Computed values

Q: What does DFT-PBEsol give for GB diffusion of Cl in fcc Ir, Σ9 (221)[1-10] symmetric tilt boundary (remark: the same calculation in r2SCAN missed its lab check)?
A: The energy of the substitutional Cl above the most stable state of Cl there is 0.00 eV, the energy of the pair of substitutional Cl and a vacancy on Ir sites above the most stable state of Cl there is 0.53 eV and the energy of the Cl interstitial or interstitialcy above the most stable state of Cl there is 1.58 eV.

Task: estimate the DFT (r2SCAN) result for Cl diffusion in bulk hcp Ru (remark: this method missed its lab check).
Answer: energy of the substitutional Cl above the most stable state of Cl there 0.00 eV, energy of the pair of substitutional Cl and a vacancy on Ru sites above the most stable state of Cl there 1.20 eV and energy of the Cl interstitial or interstitialcy above the most stable state of Cl there 3.12 eV